Simulation summary

We ran r2SCAN+rVV10 on Pbca PdSe2(001) on F-43m GaAs(100), fit 2 and found that its shortest distance across is 2.40 Å and its interface dipole is -0.894 eV.

When orthorhombic CuTe(001) with a hexagonal CuS(0001) overlayer is calculated with r2SCAN+rVV10, the shortest distance across is 2.65 Å.

We ran r2SCAN+rVV10 on olivine-type BeAl2O4(101) with a body-centered tetragonal In(101) overlayer, lattice match 2 and found that its shortest distance across is 2.23 Å and its interface dipole is 0.855 eV.

When tetragonal HgI2(001) with a cubic TaC(100) overlayer is calculated with r2SCAN+rVV10, the shortest distance across is 3.02 Å and the interface dipole is -1.07 eV.

We ran r2SCAN+rVV10 on Pnma Ni2Si(100) on I-42m Cu2HgSiTe4(110) and found that its shortest distance across is 2.32 Å and its interface dipole is -0.486 eV.

We ran r2SCAN+rVV10 on hexagonal WSe2(0001) with a trigonal Sb2Te(0001) overlayer and found that its shortest distance across is 3.58 Å and its interface dipole is 0.137 eV.

When hexagonal GaN(10-10) with a trigonal ZrTe2(0001) overlayer is calculated with r2SCAN+rVV10, the shortest distance across is 2.85 Å and the interface dipole is -0.168 eV.

When Fm-3m HfN(100) on Fm-3m Li2Se(110) is calculated with r2SCAN+rVV10, the shortest distance across is 2.09 Å and the interface dipole is -0.570 eV.

We ran r2SCAN+rVV10 on Pm-3m MgAg(110) on F-43m GaAs(110) and found that its shortest distance across is 2.60 Å and its interface dipole is -0.410 eV.

We ran r2SCAN+rVV10 on I4/m Nb5Te4(100) on P21/m PbTi3O7(001), fit 2 and found that its shortest distance across is 2.05 Å and its interface dipole is 0.769 eV.

When Fm-3m Al(110) on P-43m Cu3TaSe4(110), fit 2 is calculated with r2SCAN+rVV10, the shortest distance across is 2.47 Å.

When rhombohedral Bi2Te3(0001) with an orthorhombic Nb5B6(010) overlayer is calculated with r2SCAN+rVV10, the shortest distance across is 2.76 Å.

When P63/mmc Zr3Al3C5(0001) on Cmc21 SrBi2Ta2O9(100) is calculated with r2SCAN+rVV10, the shortest distance across is 1.76 Å and the interface dipole is -1.91 eV.

When rhombohedral KLaO2(10-14) with an orthorhombic PtGe(001) overlayer is calculated with r2SCAN+rVV10, the shortest distance across is 1.82 Å and the interface dipole is 2.91 eV.

When Pnma NiSi(001) on R-3c Ga2O3(01-12) is calculated with r2SCAN+rVV10, the shortest distance across is 1.69 Å and the interface dipole is 0.106 eV.

We ran r2SCAN+rVV10 on cubic Si(100) with a rhombohedral AgScO2(0001) overlayer, lattice match 4 and found that its shortest distance across is 1.64 Å and its interface dipole is -1.55 eV.

We ran r2SCAN+rVV10 on fluorite CaF2(111) with a hexagonal TaB2(0001) overlayer, lattice match 3 and found that its shortest distance across is 2.07 Å and its interface dipole is 2.13 eV.

We ran r2SCAN+rVV10 on trigonal Ge2As2Te5(0001) with a fcc Al(111) overlayer and found that its shortest distance across is 2.87 Å and its interface dipole is -0.296 eV.

When rhombohedral GeTe(11-20) with a tetragonal W2B(101) overlayer is calculated with r2SCAN+rVV10, the shortest distance across is 2.18 Å and the interface dipole is -0.0849 eV.

When Pm-3m CoGa(111) on F-43m AlAs(111)A, fit 2 is calculated with r2SCAN+rVV10, the shortest distance across is 2.21 Å and the interface dipole is 0.596 eV.

We ran r2SCAN+rVV10 on cubic KCl(100) with a trigonal TiTe2(0001) overlayer and found that its shortest distance across is 3.77 Å and its interface dipole is 0.360 eV.

When orthorhombic BaMgF4(010) with a hexagonal Hf2S(10-10) overlayer is calculated with r2SCAN+rVV10, the shortest distance across is 2.04 Å and the interface dipole is 1.10 eV.

We ran r2SCAN+rVV10 on hexagonal CdSe(11-20) with an orthorhombic CuTe(001) overlayer and found that its shortest distance across is 3.57 Å and its interface dipole is -0.235 eV.

We ran r2SCAN+rVV10 on cubic Si(111) with a tetragonal Ca4Sb2O(001) overlayer and found that its shortest distance across is 2.73 Å.